First-principles data

0.25 ML O(hcp)/Ru(0001)-(2×2), C atom (bonded to 3 H and Si; one of 3 alike) of intact adsorbed trimethyl(pyrrolidino)silane, surface concentration Γ = 0.99 nm⁻² | PBEsol ΔSCF on r2SCAN+rVV10 geometries (remark: not checked against measurements; the hole is probably overscreened in this small cell; a charge-transfer final state, so the main line may lie higher) | core-level C 1s binding-energy shift (relative to C bonded to 3 H and Si in gaseous SiMe3(NC4H8), after adding the adsorbate-free surface's work function): 0.38 eV
polar orthorhombic hafnia (Pca21, No. 29), silicon-vacancy pair (Si_Hf–V_O), lowest-energy configuration for each charge state | r2SCAN meta-GGA (remark: not checked against measurements) | ΔV_rel (q = +1, EF = EV): -9.6 Å3 | trace of the relaxation volume tensor for q = +1, EF at the CBM: -7.8 Å3
Cl⁺ fragment ion production via e⁻ + TiCl4 → TiCl3 + Cl⁺ + 2e⁻ in the gas phase | B2GP-PLYP-D3(BJ)//ωB97X-D3(BJ) (remark: not checked against measurements) | thermochemical reaction threshold ΔE(0 K): 16.90 eV
t-phase Hf0.5Zr0.5O2 (space group P42/nmc), coherent with the (111) plane of the polar phase at 0% biaxial strain, in its own most stable orientation, one SQS supercell (Hf16Zr16O64) | r2SCAN+rVV10 (remark: not checked against measurements) | ε∞ (mean): 4.93
amorphous indium zinc oxide with an atomic In:Zn ratio of 2:1, O atom (bonded to 3 In and 1 Zn at 1.93 to 2.30 Å), quenched structure 2, no defects | HSE06 on r2SCAN geometries (remark: such values missed their lab check; a learned potential made the glass) | C_Q (e²qQ/h) of ¹⁷O: -2.29 MHz
oxygen vacancy with incorporated nitrogen near the interface of amorphous SiO2 on amorphous InGaZnO4, model 2, distance from interface 1 into the amorphous InGaZnO4: 6.6 Å | TASK (remark: one site in one model; the glass itself may hold the carrier; includes a wider rearrangement of the stack; an unsure charge correction; the same calculation in HSE06 missed its lab check) | Fermi level above the amorphous InGaZnO4 VBM at which charge states +4 and -1 have equal formation energy: 0.70 eV
w-Al0.67Sc0.33N:Ga with Ga at 8.33% of cation sites, (0001)-oriented film at +1% biaxial strain, single Al28Sc16Ga4N48 special quasirandom structure | HSE06 on r2SCAN+rVV10 geometries (remark: this method missed its lab check) | calculated band gap (counting any defect levels): 4.32 eV
Si(111):Cl (1 Cl on each outermost Si), recoil ejection of Cl from the surface, Cl knocked outward at 0° to the surface normal, no atom higher, 1 Cl-Si bond to the substrate, 1.15 nm² supercell at 0 K | r2SCAN molecular dynamics (remark: not checked against measurements) | estimated final outward KE of ejected Cl following a recoil of 4.977 eV: 0.15 eV | estimated final outward KE of ejected Cl following a recoil of 5.932 eV: 1.32 eV
zincblende boron phosphide, substitutional sulfur on the phosphorus site (S_P), best-case growth conditions for incorporation, μ_S = -0.69 eV and μ_P = -0.7 eV with the elemental standard states as zero | r2SCAN with HSE06 band edges + a hydrogenic model with r2SCAN's band mass (remark: not checked against measurements) | energy of formation for net charge 0 with the electron chemical potential at the VBM: 2.14 eV
Si44N62H26 model of a-SiN:H with 20% hydrogen content, one Kr atom, most favorable site in one cell, center to nearest glass atom 2.19 Å before insertion, shortest contact after insertion 2.49 Å for Kr–H, no thermal motion | r2SCAN+rVV10 (remark: the glass is a bond-switching model) | ω_harm of the guest (highest mode, fixed host): 130 1/cm | 2nd highest harmonic vibrational wavenumber of the guest in the rigid glass: 100 1/cm | rigid-host harmonic frequency ω of guest mode 3 (in descending order of frequency): 60 1/cm
amorphous As2Se3, reaction As-As + H2O → As-OH + H-As of one molecule with one As-As bond, at one 2.57 Å bond picked for a low transition state and for a low product, with the attacked As bonded to 2 Se and 1 As, and the leaving As to 2 Se and 1 As at angles of 97° and 98° to the bond | PBE0-D3(BJ) on r2SCAN+rVV10 geometries (remark: barely checked against measurements; a learned potential made the glass; probably about 0.2 eV too low, to judge by coupled cluster on molecules; a higher saddle may lie on the way) | relative TS energy ΔETS (w.r.t. the gas-phase reactant and guest-free glass): 1.04 eV | barrier height from the molecule's lowest-energy configuration adjacent to the bond: 1.37 eV
cubic indium(III) oxide, substitutional cobalt on the indium site (Co_In), charge +1, spin 1/2, on the In site with 6 O at a mean 2.18 Å, about S6 symmetry, nucleus: In with 6 O at 2.14 to 2.23 Å, 6.35 Å from the atom with the most spin, mean of 6 alike | r2SCAN on HSE06 geometries (remark: the isotropic part lacks core polarization) | indium-115 isotropic HFC constant: 0.65 MHz | ¹¹⁵In dipolar hyperfine coupling T (A∥ = A_iso + 2T): 0.07 MHz
gaseous (CH3)3CNHC(CH2)NC(CH3)3 | ωB97M-V//ωB97X-D3(BJ) (remark: not checked against measurements) | adiabatic electron affinity: 1.42 eV
complexation reaction [Al(H2O)6]³⁺ + C2O4²⁻ = [Al(C2O4)(H2O)4]⁺ + 2 H2O in water, ligand, in any protonation state: oxalate | r2SCAN-D4/SMD//B3LYP-D4 with 12 explicit outer waters (remark: the same calculation in ωB97M-V/SMD missed its lab check; the method's mean absolute error on like measurements is 1.9 log units) | common logarithm of the equilibrium binding constant at 25 °C: 12.4
aqueous-phase reaction between OH⁻ and SiH3–OSiH3 (hydrogen silsesquioxane cluster model) that breaks the Si–O bond, associative attack at 1 molar etchant, with 3 more water molecules included explicitly | r2SCAN-D4/SMD//B3LYP-D4 (remark: this method missed its lab check; in ωB97M-V/SMD it lies below a neighboring minimum, so is no barrier from that side) | ΔG at 25 °C from the separated reactants to the first transition state (Si–O bond formation with hydrogen transfer): 28.4 kJ/mol
2H-WS2 (P63/mmc) with Ta on 12.5% of the W sites (2.3×10²¹ cm⁻³), bulk layered crystal, periodic array of neutral dopants, at the undoped r2SCAN+rVV10 lattice, no spin-orbit coupling | r2SCAN on r2SCAN+rVV10 geometries (remark: not checked against measurements) | penetration of the Fermi level into the valence band of the impurity-free host with as many holes in a uniform negative background: 0.725 eV